DFT results

## VZr3Sb2As2 in P-6m2, No. 187
GGA-PBEsol results
electronic DOS in a window of about ±0.4 eV centered on the Fermi energy: 0.514 states/eV per atom
spin polarization near the Fermi level: 25.85 %
largest atomic spin magnetic moment: 0.986 μB

## Al2Mn6ScGe4 in P-6m2, No. 187, ferromagnetic (10-11) planes stacked antiferromagnetically
TASK results
electronic DOS in a window of about ±0.4 eV centered on the Fermi energy: 0.539 states/eV per atom
largest atomic spin magnetic moment: 3.008 μB

## W3TaS8 in Imm2, No. 44, external pressure of 3 GPa
GFN1-xTB (tight binding) results
electronic DOS in a window of about ±0.4 eV centered on the Fermi energy: 0.316 states/eV per atom

## PtF3 in P321
WC results
electronic DOS in a window of about ±0.4 eV centered on the Fermi energy: 0.432 states/eV per atom

## SnCu2Te3 in Cc, No. 9
N12 results
electronic DOS in a window of about ±0.4 eV centered on the Fermi energy: 0.235 states/eV per atom

## BiIn2Se in R-3m, No. 166
r²SCAN results
electronic DOS in a window of about ±0.4 eV centered on the Fermi energy: 0.407 states/eV per atom

## Sn2Ta2S7Se in P3m1, No. 156, external pressure of 1 GPa
HSE results
electronic DOS in a window of about ±0.4 eV centered on the Fermi energy: 0.271 states/eV per atom

## CdZn3Pt4Hf4 in P-1, No. 2
GGA-PBEsol results
electronic DOS in a window of about ±0.4 eV centered on the Fermi energy: 0.421 states/eV per atom

## Ir4MnGe6 in I-42m, No. 121, keeping the MnCo4Ge6 lattice
HSE results
electronic DOS in a window of about ±0.4 eV centered on the Fermi energy: 0.116 states/eV per atom
spin polarization near the Fermi level: -8.99 %
largest atomic spin magnetic moment: 4.454 μB

## Ni3GeSe2 in P63/mmc, No. 194, keeping the Ni3GeTe2 lattice
BEEF-vdW results
electronic DOS in a window of about ±0.4 eV centered on the Fermi energy: 0.816 states/eV per atom

## ZrCoSi in Pnma, +1.5% biaxial strain in the (100) plane
r²SCAN results
electronic DOS in a window of about ±0.4 eV centered on the Fermi energy: 0.677 states/eV per atom
strain energy: 7.445 meV per atom
direction-averaged in-plane stress σip (positive for tension): 5.244 GPa

## VWTa2S8 in Imm2, No. 44, external pressure of 1 GPa
r²SCAN+D3(BJ) results
electronic DOS in a window of about ±0.4 eV centered on the Fermi energy: 0.515 states/eV per atom